{"compound": "LaLu2Cu", "space_group": "P4mm", "method": "SevenNet-l3i5 (machine-learned potential)", "Voigt–Reuss–Hill shear modulus [GPa]": 16.79, "E_VRH [GPa]": 45.14, "second-order elastic constant C11 [GPa]": 75.08, "second-order elastic constant C12 [GPa]": 33.67, "second-order elastic constant C13 [GPa]": 37.74, "second-order elastic constant C33 [GPa]": 66.60}
{"compound": "ZrPtCuSn", "space_group": "F-43m", "method": "MACE-MPA-0 (machine-learned potential)", "Voigt–Reuss–Hill shear modulus [GPa]": 23.28, "E_VRH [GPa]": 66.32, "second-order elastic constant C11 [GPa]": 158.6, "second-order elastic constant C12 [GPa]": 139.7, "second-order elastic constant C44 [GPa]": 41.95, "Voigt-Reuss-Hill Poisson ratio ν_VRH": 0.424}